r2SCAN+rVV10 predicts that Y4Sb3S (Cmmm) has a formation enthalpy of -1.6 eV per atom.
r2SCAN predicts that Ru2ZrSc (Fm-3m) has a formation enthalpy of -0.7 eV per atom.
r2SCAN gives MoEuBa2O6 (Fm-3m) a formation enthalpy of -2.9 eV per atom.
r2SCAN predicts that Ca4PtAgAu2 (R-3m) has a formation enthalpy of -0.7 eV per atom.
r2SCAN predicts that SrGeSeO6 (P312) has a formation enthalpy of -1.7 eV per atom.
r2SCAN+rVV10 predicts that Sc4SBr6 (Pbam) has a formation enthalpy of -1.9 eV per atom.
r2SCAN gives GaAu3Pd6 (P2_1/m) a formation enthalpy of -0.3 eV per atom.
r2SCAN gives Zr6C5 (P3112) a formation enthalpy of -1.0 eV per atom.
r2SCAN+U predicts that WRb3I2F6 (C2/m) has a formation enthalpy of -2.5 eV per atom.
r2SCAN predicts that pyrochlore Tl2Ge2O7 has a formation enthalpy of -1.4 eV per atom.
r2SCAN predicts that IrRu2Sc3 (P4/mmm) has a formation enthalpy of -0.8 eV per atom.
r2SCAN+rVV10 gives Fr2CrAs2 (Ibam) a formation enthalpy of -0.4 eV per atom.
r2SCAN+rVV10 gives RuBr4 (Cmmm) a formation enthalpy of -0.4 eV per atom.
r2SCAN gives Sn3Pt4La2As (P-4m2) a formation enthalpy of -0.9 eV per atom.
r2SCAN gives AuSr2 (Cmc2_1) a formation enthalpy of -0.6 eV per atom.
r2SCAN gives Zn4Sr2GeSi3 (P-4m2) a formation enthalpy of -0.3 eV per atom.
r2SCAN gives Sn2Mg2LaCa (P-3m1) a formation enthalpy of -0.6 eV per atom.
r2SCAN+rVV10 predicts that La4SbSeS2 (P2/m) has a formation enthalpy of -2.2 eV per atom.
r2SCAN predicts that Sn4InPd3Ba2 (P-4m2) has a formation enthalpy of -0.7 eV per atom.
r2SCAN+rVV10 gives VTlCsS3 (P-1) a formation enthalpy of -1.1 eV per atom.
r2SCAN gives Al2Ga2Ca2Sr (R-3m) a formation enthalpy of -0.4 eV per atom.
r2SCAN gives Ir3CeSi2 (Imma) a formation enthalpy of -1.0 eV per atom.
r2SCAN+rVV10 predicts that PbCsCl5 (Immm) has a formation enthalpy of -1.3 eV per atom.
r2SCAN+rVV10 predicts that Au2SeBr6 (C2/c) has a formation enthalpy of -0.1 eV per atom.
r2SCAN gives PtPd3B (Immm) a formation enthalpy of -0.2 eV per atom.
r2SCAN predicts that NaH2AsO4·H2O (P2_12_12_1) has a formation enthalpy of -1.3 eV per atom.
r2SCAN+rVV10 predicts that Fr2PbCl6 (Fm-3m) has a formation enthalpy of -1.7 eV per atom.
r2SCAN+rVV10 predicts that MgCa2Sb2 (Cmc2_1) has a formation enthalpy of -1.1 eV per atom.
r2SCAN predicts that In2ZrY (Cmmm) has a formation enthalpy of -0.5 eV per atom.
r2SCAN predicts that Ni3LaB (Imma) has a formation enthalpy of -0.4 eV per atom.
r2SCAN gives Ga2PdY5 (Pbam) a formation enthalpy of -0.6 eV per atom.
r2SCAN+rVV10 predicts that Cu2Pt(NH3)2(CN)6 (P-3m1) has a formation enthalpy of 0.1 eV per atom.